Formula  Space group  Theory  Formation energy [eV per atom]
CdMg3O4  P3m1  r²SCAN  -2.44
MAX-phase Ti2GeC  -  HSE06  -0.94
Mo2ZrTaP4  Amm2  AM05  -0.93
Nb2WTaC4  Pmm2  r2SCAN-L  -0.24
LuCdAsS  R3m  AM05  -0.73
CuMoTi2  P4/mmm  MS1  -0.15
Ga3AlCo6Sr2  P-6m2  GGA-PBEsol  -0.14
PtTi2Si2  P4/mbm  PET-OMat-S (machine-learned potential)  -0.90